First-principles data

At the DFT-PBEsol level, SrMg6Al2 (P4/mmm) (remark: doubtful) shows a density of states within about 0.2 eV of the Fermi energy of 0.391 states/eV per atom. According to OFR2, RuAgCu$_{2}$ (P2/m, monoclinic) (+3.6% biaxial strain in (001), no Poisson relaxation) has a density of states within about 0.2 eV of the Fermi energy of 0.535 states/eV per atom, a Fermi velocity averaged over the Fermi surface of 4.398 10⁵ m/s, a strain energy per atom of 43.82 meV per atom and an average in-plane stress (tensile positive) of 13.09 GPa. At the DFT-HSE06 level, CaNiSi$_{2}$ (P6$_{3}$/mmc, hexagonal) shows a density of states within about 0.2 eV of the Fermi energy of 0.246 states/eV per atom, a G$_{Hill}$ of 48.48 GPa, a Hill-averaged Young's modulus of 122.7 GPa, an energy relative to the Cmcm phase of 3.76 meV per atom, a polycrystalline Poisson's ratio ν (Hill average) of 0.265 and a v$_{L}$ (polycrystal) of 6.396 km/s. According to DFT-PBEsol, Al4NP2Sb (Amm2) (+1.5% shear strain between [010] and [001]) has a density of states within about 0.2 eV of the Fermi energy of 0.182 states/eV per atom, a strain energy per atom of 0.720 meV per atom and a shear stress component of 0.806 GPa. According to DFT-r2SCAN, Zr$_{6}$GeP$_{2}$ (P-62m, hexagonal) has a density of states within about 0.2 eV of the Fermi energy of 0.284 states/eV per atom. At the DFT-r2SCAN level, BaMg$_{2}$LaMn (P4/mmm, tetragonal) shows a density of states within about 0.2 eV of the Fermi energy of 0.790 states/eV per atom, a spin polarisation in the vicinity of the Fermi level of -23.65 % and a maximum atom-resolved spin moment of 3.251 Bohr magnetons. According to rSCAN, Ni2Cu2InSn (P-6m2) has a density of states within about 0.2 eV of the Fermi energy of 0.329 states/eV per atom. At the DFT-r2SCAN level, MnAl (P4/mmm) (+3% uniaxial strain along [110], other dimensions held) shows a density of states within about 0.2 eV of the Fermi energy of 0.538 states/eV per atom, a Fermi velocity averaged over the Fermi surface of 5.026 10⁵ m/s, a spin polarisation in the vicinity of the Fermi level of -46.79 %, a maximum atom-resolved spin moment of 2.791 Bohr magnetons, a strain energy per atom of 7.505 meV per atom and a uniaxial tensile stress (negative in compression) of 6.065 GPa. In the lab, unstrained MnAl (τ, P4/mmm) shows an ordered moment of 1.94 μB (for Mn). According to rMS-RPBEl, Mo$_{2}$As$_{2}$P (Cm, monoclinic) has a density of states within about 0.2 eV of the Fermi energy of 0.269 states/eV per atom. At the DFT-r2SCAN level, WZnO$_{2}$ (R-3m, rhombohedral) shows a density of states within about 0.2 eV of the Fermi energy of 0.414 states/eV per atom and a Fermi velocity averaged over the Fermi surface of 5.925 10⁵ m/s. At the DFT-r2SCAN level, Ce$_{2}$CN$_{2}$O$_{2}$ (P-3m1, trigonal) (using the Yb$_{2}$CN$_{2}$O$_{2}$ cell parameters) shows a density of states within about 0.2 eV of the Fermi energy of 0.639 states/eV per atom, a spin polarisation in the vicinity of the Fermi level of 99.23 % and a maximum atom-resolved spin moment of 0.902 Bohr magnetons. At the DFT-HSE06 level, SrRhIrGe$_{2}$ (I-4m2, tetragonal) (+1.5% biaxial strain in (110), no Poisson relaxation) shows a density of states within about 0.2 eV of the Fermi energy of 0.191 states/eV per atom. At the DFT-r2SCAN level, Zr$_{4}$Ir$_{2}$Co (R-3m, rhombohedral) ((0001)-plane biaxial strain: +2%) shows a density of states within about 0.2 eV of the Fermi energy of 0.520 states/eV per atom, a spin polarisation in the vicinity of the Fermi level of 29.04 % and a maximum atom-resolved spin moment of 1.524 Bohr magnetons. At the MS-PBEl level, TiPt$_{2}$S$_{2}$Se$_{4}$ (P3m1, trigonal) shows a density of states within about 0.2 eV of the Fermi energy of 0.202 states/eV per atom. According to PBEsol+SOC, TiWMoCo (Imm2, orthorhombic) has a density of states within about 0.2 eV of the Fermi energy of 0.975 states/eV per atom, a maximum atom-resolved spin moment of 1.100 Bohr magnetons and a maximum magnitude of the site-projected orbital moment of 0.053 Bohr magnetons. According to DFT-r2SCAN, Pd$_{4}$Ag$_{3}$Sn$_{2}$ (C2/m, monoclinic) (using the Pd$_{4}$Cu$_{3}$Sn$_{2}$ cell parameters) (remark: doubtful) has a density of states within about 0.2 eV of the Fermi energy of 0.237 states/eV per atom. According to DFT-r2SCAN, Sr2V2O5 (Pmmm) has a density of states within about 0.2 eV of the Fermi energy of 0.293 states/eV per atom, a spin polarisation in the vicinity of the Fermi level of 81.61 % and a maximum atom-resolved spin moment of 1.117 Bohr magnetons. At the DFT-r2SCAN level, Cr$_{3}$Cu (Cmmm, orthorhombic) shows a density of states within about 0.2 eV of the Fermi energy of 0.771 states/eV per atom and a Fermi velocity averaged over the Fermi surface of 3.782 10⁵ m/s. According to DFT-HSE06, Zr2CoSb (P21/m) has a density of states within about 0.2 eV of the Fermi energy of 0.482 states/eV per atom. According to DFT-r2SCAN, FeNi$_{3}$ (I4/mmm, tetragonal) has a density of states within about 0.2 eV of the Fermi energy of 0.605 states/eV per atom, a spin polarisation in the vicinity of the Fermi level of -55.43 % and a maximum atom-resolved spin moment of 3.132 Bohr magnetons. In experiments on FeNi3 (phase not stated), the ordered moment is 2.91 μB (for Fe). At the DFT-PBEsol level, ζ′-Au$_{5}$Sn ((0001)-plane biaxial strain: +1.5%) (remark: doubtful: the k-mesh, or the interpolation on it, may be too coarse) shows a density of states within about 0.2 eV of the Fermi energy of 0.304 states/eV per atom and a strain energy per atom of 4.194 meV per atom. According to DFT-r2SCAN, Ni$_{2}$CoCuSn$_{4}$ (P-3m1, trigonal) has a density of states within about 0.2 eV of the Fermi energy of 0.565 states/eV per atom, a G$_{Hill}$ of 54.37 GPa, a Hill-averaged Young's modulus of 141.5 GPa, a C11 of 172.2 GPa, a C12 of 98.22 GPa and a C13 of 80.21 GPa. At the DFT-r2SCAN level, CoZn$_{3}$ (I4/mmm, tetragonal) shows a density of states within about 0.2 eV of the Fermi energy of 0.535 states/eV per atom and a Fermi velocity averaged over the Fermi surface of 3.712 10⁵ m/s. According to r²SCAN+D3(BJ), 1T-TaS$_{2}$ has a density of states within about 0.2 eV of the Fermi energy of 0.509 states/eV per atom and a Fermi velocity averaged over the Fermi surface of 5.266 10⁵ m/s.